Simulation summary

With r2SCAN, we obtain for dysprosium orthogallate in No. 206 (remark: with most of the surface rearranged) a weighted surface energy of the Wulff shape of 1.45 J/m^2, a Wulff shape flatness of 1, an elongation of the equilibrium crystal habit of 1, an equilibrium morphology sphericity of 0.95 and a formation energy of a 5 nm nanoparticle of -2.887 eV per atom.

With r²SCAN+rVV10, we obtain for SbS in P21/c a weighted surface energy of the Wulff shape of 0.19 J/m^2, a surface area fraction of the dominant form on the equilibrium crystal shape of 27 %, a Wulff shape flatness of 1.07, an elongation of the equilibrium crystal habit of 1.16, an equilibrium morphology sphericity of 0.94 and a formation energy of a 5 nm nanoparticle of -0.180 eV per atom.

With r²SCAN+rVV10, we obtain for Sr4BeSb2Te2 in No. 131 a weighted surface energy of the Wulff shape of 0.47 J/m^2, a surface area fraction of the dominant form on the equilibrium crystal shape of 70 %, a Wulff shape flatness of 1, an elongation of the equilibrium crystal habit of 1.26 and a formation energy of a 5 nm nanoparticle of -1.248 eV per atom.

With r²SCAN+rVV10, we obtain for chalcopyrite InGaP2 in I-42d (face: (0 0 1)) a weighted surface energy of the Wulff shape of 0.94 J/m^2, a surface area fraction of the dominant form on the equilibrium crystal shape of 63 %, a Wulff shape flatness of 1.01, an elongation of the equilibrium crystal habit of 1, an equilibrium morphology sphericity of 0.92 and a formation energy of a 5 nm nanoparticle of -0.245 eV per atom.

With r2SCAN, we obtain for sodium ditungstate in No. 14 a weighted surface energy of the Wulff shape of 0.43 J/m^2, a surface area fraction of the dominant form on the equilibrium crystal shape of 46 %, a Wulff shape flatness of 1.84, an elongation of the equilibrium crystal habit of 1.14, an equilibrium morphology sphericity of 0.82 and a formation energy of a 5 nm nanoparticle of -2.281 eV per atom.

Calculations on KMgAl3TiSi2O12 in No. 5 with r2SCAN yield a weighted surface energy of the Wulff shape of 0.66 J/m^2 and a surface area fraction of the dominant form on the equilibrium crystal shape of 69 %.

With r2SCAN, we obtain for WC-type niobium nitride a weighted surface energy of the Wulff shape of 3.03 J/m^2, a Wulff shape flatness of 1, an elongation of the equilibrium crystal habit of 1.12, an equilibrium morphology sphericity of 0.98 and a formation energy of a 5 nm nanoparticle of -1.079 eV per atom.

Calculations on Cs5Ba4Ca10Sn5As4 in No. 99 with r²SCAN+rVV10 yield a weighted surface energy of the Wulff shape of 0.24 J/m^2, a surface area fraction of the dominant form on the equilibrium crystal shape of 75 %, a Wulff shape flatness of 6.09, an elongation of the equilibrium crystal habit of 1, an equilibrium morphology sphericity of 0.57 and a formation energy of a 5 nm nanoparticle of -0.758 eV per atom.

Calculations on Ce6VO12 in R-3 with r2SCAN yield a weighted surface energy of the Wulff shape of 0.76 J/m^2, a surface area fraction of the dominant form on the equilibrium crystal shape of 76 %, a Wulff shape flatness of 1, an elongation of the equilibrium crystal habit of 1.23, an equilibrium morphology sphericity of 0.86 and a formation energy of a 5 nm nanoparticle of -3.475 eV per atom.

Calculations on Cs2Rb2Ge4Nb2O15 in No. 5 with r2SCAN yield a weighted surface energy of the Wulff shape of 0.36 J/m^2 and a surface area fraction of the dominant form on the equilibrium crystal shape of 69 %.

Calculations on GeWO4 in P21/c with r2SCAN yield a weighted surface energy of the Wulff shape of 0.31 J/m^2, a surface area fraction of the dominant form on the equilibrium crystal shape of 43 %, a Wulff shape flatness of 1.51, an elongation of the equilibrium crystal habit of 1.06, an equilibrium morphology sphericity of 0.81 and a formation energy of a 5 nm nanoparticle of -1.899 eV per atom.

Calculations on calcium nitride in No. 2 with r2SCAN yield a weighted surface energy of the Wulff shape of 0.45 J/m^2, a surface area fraction of the dominant form on the equilibrium crystal shape of 65 %, a Wulff shape flatness of 3.5, an elongation of the equilibrium crystal habit of 1.16, an equilibrium morphology sphericity of 0.67 and a formation energy of a 5 nm nanoparticle of -0.773 eV per atom.

With r2SCAN, we obtain for CdAl8B14 in P-6m2 a weighted surface energy of the Wulff shape of 0.81 J/m^2, a surface area fraction of the dominant form on the equilibrium crystal shape of 57 %, a Wulff shape flatness of 3.83, an elongation of the equilibrium crystal habit of 1 and a formation energy of a 5 nm nanoparticle of 0.069 eV per atom.

Calculations on strontium orthoborate in No. 167 with PBEsol yield a weighted surface energy of the Wulff shape of 0.76 J/m^2, a surface area fraction of the dominant form on the equilibrium crystal shape of 33 %, a Wulff shape flatness of 1.71, an elongation of the equilibrium crystal habit of 1, an equilibrium morphology sphericity of 0.90 and a formation energy of a 5 nm nanoparticle of -2.848 eV per atom.

Calculations on NaLiSrRuSi in No. 129 (face: (0 0 1)) with r2SCAN yield a weighted surface energy of the Wulff shape of 0.47 J/m^2, a surface area fraction of the dominant form on the equilibrium crystal shape of 54 %, a Wulff shape flatness of 2.79, an elongation of the equilibrium crystal habit of 1, an equilibrium morphology sphericity of 0.78 and a formation energy of a 5 nm nanoparticle of -0.219 eV per atom.

Calculations on Ga2Te5 in I4/m with r²SCAN+rVV10 yield a weighted surface energy of the Wulff shape of 0.38 J/m^2, a surface area fraction of the dominant form on the equilibrium crystal shape of 27 %, a Wulff shape flatness of 1, an elongation of the equilibrium crystal habit of 1.36, an equilibrium morphology sphericity of 0.94 and a formation energy of a 5 nm nanoparticle of -0.193 eV per atom.

Calculations on Hg2Mo3I8 in P-1 with r²SCAN+rVV10 yield a weighted surface energy of the Wulff shape of 0.16 J/m^2, a surface area fraction of the dominant form on the equilibrium crystal shape of 31 %, a Wulff shape flatness of 1.35, an elongation of the equilibrium crystal habit of 1.17, an equilibrium morphology sphericity of 0.89 and a formation energy of a 5 nm nanoparticle of -0.339 eV per atom.

Calculations on La5Si4 in No. 92 with PBEsol yield a weighted surface energy of the Wulff shape of 1.02 J/m^2, a surface area fraction of the dominant form on the equilibrium crystal shape of 31 %, a Wulff shape flatness of 1.02, an elongation of the equilibrium crystal habit of 1, an equilibrium morphology sphericity of 0.97 and a formation energy of a 5 nm nanoparticle of -0.484 eV per atom.

Calculations on HfRu3C in No. 221 with r2SCAN yield a weighted surface energy of the Wulff shape of 2.80 J/m^2, a surface area fraction of the dominant form on the equilibrium crystal shape of 29 %, a Wulff shape flatness of 1, an elongation of the equilibrium crystal habit of 1, an equilibrium morphology sphericity of 0.97 and a formation energy of a 5 nm nanoparticle of -0.109 eV per atom.

Calculations on NaHf8Cu4Si8As4Te2Se2Cl in No. 139 with r²SCAN+rVV10 yield a weighted surface energy of the Wulff shape of 0.42 J/m^2, a surface area fraction of the dominant form on the equilibrium crystal shape of 80 %, a Wulff shape flatness of 8.76, an elongation of the equilibrium crystal habit of 1 and an equilibrium morphology sphericity of 0.47.

With r²SCAN+rVV10, we obtain for CsTlTe2 in I4/mcm a weighted surface energy of the Wulff shape of 0.30 J/m^2, a Wulff shape flatness of 1, an elongation of the equilibrium crystal habit of 1.3, an equilibrium morphology sphericity of 0.96 and a formation energy of a 5 nm nanoparticle of -0.606 eV per atom.

Calculations on BaRhCu in Imma with r²SCAN+rVV10 yield a weighted surface energy of the Wulff shape of 0.91 J/m^2, a surface area fraction of the dominant form on the equilibrium crystal shape of 24 %, a Wulff shape flatness of 1.04, an elongation of the equilibrium crystal habit of 1.04, an equilibrium morphology sphericity of 0.96 and a formation energy of a 5 nm nanoparticle of 0.006 eV per atom.

With r²SCAN+rVV10, we obtain for GaSb5 in No. 156 a weighted surface energy of the Wulff shape of 0.47 J/m^2, a surface area fraction of the dominant form on the equilibrium crystal shape of 26 %, a Wulff shape flatness of 1.44, an elongation of the equilibrium crystal habit of 1, an equilibrium morphology sphericity of 0.92 and a formation energy of a 5 nm nanoparticle of 0.091 eV per atom.

With r2SCAN, we obtain for CaIrO3 in R-3 a weighted surface energy of the Wulff shape of 1.08 J/m^2, a surface area fraction of the dominant form on the equilibrium crystal shape of 36 %, an elongation of the equilibrium crystal habit of 1 and a formation energy of a 5 nm nanoparticle of -1.676 eV per atom.